Lu2Sc2InN5 in R3m / DFT (PBEsol) / effective mass of electrons: 0.30 m₀
RbGaGeBr2Cl4 in C2 / DFT-LDA / effective mass of electrons: 0.79 m₀